{"formula": "Ni58Zr35Si7 amorphous alloy", "xc": "DFT (r2SCAN)", "remark": "a learned potential made the glass; this method failed its lab check", "total thermal conductivity at 300 K [W/(m K)]": 4.85, "electronic thermal conductivity at 300 K [W/(m K)]": 4.18, "vibrational thermal conductivity at 300 K [W/(m K)]": 0.67}
{"formula": "a-Te50Sb27Ga17Ge6", "xc": "r²SCAN+rVV10", "remark": "a learned potential made the glass", "mean Born charge (Ga) [e]": 2.43, "mean Born charge (Ge) [e]": 1.82, "mean Born charge (Sb) [e]": 1.70, "mean Born charge (Te) [e]": -1.97}